Computed values

Within r²SCAN, a N-on-Si antisite defect (N_Si) in beta-silicon nitride (charge -1, C1 symmetry, atom: the defect's N, with 2 N as neighbours) (remark: the defect has a further local mode, which wasn't calculated) is found to have a bond angle N-N-N of 119 degrees.